Calculated properties

Al3As2Sb [I-4m2] was studied in WC (remark: doubtful), where its electron band mass equals 0.13 m0.
Within r²SCAN, famatinite-type InGa3N4 is found to have an electron band mass of 0.13 m0.
magnesium aluminum oxide spinel (uniaxial strain ε = -2% along [001]) was studied in LAK, where its electron band mass equals 0.39 m0.
AlBNP [P3m1] (uniaxial strain ε = -0.5% along [11-20]) was studied in rSCAN, where its electron band mass equals 0.42 m0.
Within PBE, SrGaSiH [P3m1] is found to have an electron band mass of 0.27 m0.
wurtzite aluminum nitride [P63mc] (ε_biax = +1% in the (0001) plane) was studied in PBE, where its electron band mass equals 0.29 m0.
Rb6Te2Se [Immm] was studied in PBEsol, where its electron band mass equals 0.30 m0.
potassium tetrabromoplatinate [P4/mmm] was studied in r²SCAN, where its electron band mass equals 0.72 m0.
Within PBEsol, platinum monosulfide [P42/mmc] (uniaxial strain ∥ [001]: -2.25%, transverse dimensions constant) (remark: doubtful) is found to have an electron band mass of 0.31 m0.
zinc-blende AlP [F-43m] was studied in GLLB-SC, where its electron band mass equals 0.33 m0.
Within PBEsol+SOC, AlBAs2 [P-4m2] (+2% biaxial strain in the (001) plane) is found to have an electron band mass of 0.54 m0.
Within r²SCAN, GaAlP2 [P-4m2] is found to have an electron band mass of 0.48 m0.